Computed values

We ran r²SCAN on Co3Ni2 (space group R-3m, #166) and found that its E_AFM − EFM at the same geometry is 18.8 meV per magnetic atom, its shift in FM stabilisation energy relative to antiparallel order for each 1% of volume expansion is 0.04 meV per magnetic atom, its FM/AFM ratio of local magnetic moment magnitudes is 1.03 and its relative volume excess of the ferromagnetic state over the antiparallel spin state is 0.03 %.